vdW-DF2 predicts that C10H16N2O2 (P-1) (at 1 GPa) has a calculated band gap of 3.08 eV.
GW (G0W0 from HSE06) gives BaSnCl4 (P4/mmm) a calculated band gap of 4.56 eV.
WC gives rock-salt TaC (Fm-3m) (+0.8% biaxial strain in the (001) plane) a calculated band gap of 0.00 eV.
PBE0 gives NaIn4I5 (R-3m) ((0001) plane strained biaxially by +3.6%) a calculated band gap of 2.77 eV.
HSEsol gives SrCaPd2Ga4Si2 (C2) a calculated band gap of 0.00 eV.
HSE12s gives MgHgZn2TeSe3 (P1) a calculated band gap of 1.83 eV.
HISS predicts that AgCuZn4 (C2/m) has a calculated band gap of 0.00 eV.
DFT-LDA gives Nb8AlCr3Mo4 (Pm-3m) (using the Nb8Ta3AlMo4 cell parameters) a calculated band gap of 0.00 eV.